Calculated properties

[r2SCAN] La1 P2 Pt6 Sr1 (space group P4mm): incompressibility = 150 GPa
[r2SCAN] Rh1 Ru1 Sc1 Te2 Zr1 (space group R3m): atomic volume = 20.7 Å^3/atom
[r²SCAN+rVV10] cristobalite-like GeSe₂ (space group I4̄2d): atomic volume = 27.0 Å^3/atom
[r2SCAN] L12 MgAg₃ (111): vacuum work function = 4.29 eV
[r2SCAN] In5 Rh6 Ta1 (space group P4/mmm): enthalpy of formation = -0.52 eV/atom
[r²SCAN+rVV10] KTaW2Te3 (space group P21/m), (001) surface: vacuum work function = 3.98 eV
[r2SCAN] BiSc3S6 (space group P21/m), (30-1) surface: surface energy = 0.47 J m⁻²
[HSE06 with spin-orbit coupling] Ba1 F1 I1 Pb1 Te1 (space group P4/nmm): Eg,dir − Eg (HSE06+SOC) = 0.03 eV, Eg(HSE06) − Eg(HSE06+SOC) = 0.71 eV
[r2SCAN] YCo3 (space group R-3m): average surface energy γ_avg of the Wulff particle = 1.66 J m⁻², largest {hkl} Wulff area fraction = 33 %, flatness of the minimum-surface-energy crystal shape = 1, crystal elongation from the Wulff construction = 1.01, sphericity of the equilibrium crystal shape = 0.95, formation energy of a 5 nm nanoparticle = 0.104 eV/atom
[r2SCAN] Ag3Hg (space group P2/m): incompressibility = 92 GPa
[r²SCAN+rVV10] Pb1 Sr1 Te2 (114) (space group P4/mmm): surface energy = 0.50 J m⁻²
[r2SCAN] C2 Cl1 S1 Sc4 (space group R3̄m): magnetic moment per atom = 0.00 Bohr magnetons per atom
[r2SCAN] B2 F14 Ni1 Zn2 (space group R3̄): ε∞ (r2SCAN) = 2.70
[r2SCAN] N2 O3 Zr3 (101) (space group C2): surface energy = 1.12 J m⁻²
[r²SCAN+rVV10] Si1 Y1 (space group Fm3̄m): ρ_calc = 3.95 g/cc, cohesive energy of the solid = 5.10 eV/atom, density of states at the Fermi level = 0.835 per eV per atom [experiment: Si1 Y1 (BCr type, Cmcm): density = 4.54 g/cm³]
[r2SCAN] Au1 Ta4 Te1 W2 (space group Cmcm): shear modulus of elasticity = 51 GPa, Young modulus = 139 GPa